Simulation summary

Compound & Symmetry & Theory & Result \\
\hline
ordered Ga0.5Al0.5N & P3m1, No. 156 & PBEsol & me* 0.25 m₀ \\
IrCu & P-6m2, No. 187 & SevenNet-0 (machine-learned potential) & C44 56.27 GPa; Poisson's ratio from the Hill-averaged bulk and shear moduli 0.380; aggregate compressional wave velocity VP 4.752 km/s; speed of sound (shear waves, polycrystal) 2.090 km/s; elastic Debye temperature θD 294.5 K \\